DFT results

At the r2SCAN molecular dynamics level, the recoil ejection of Pt from the surface of pristine platinum (100) surface (0 K, 1.23 nm² cell, outermost Pt kicked outward along the normal, 8 Pt-Pt bonds to the surface) (remark: not checked against measurements) shows an outward kinetic energy left to the Pt once it has escaped (estimated after a recoil of 7.418 eV) of 0.30 eV and an outward kinetic energy left to the Pt once it has escaped (estimated after a recoil of 9.495 eV) of 2.51 eV.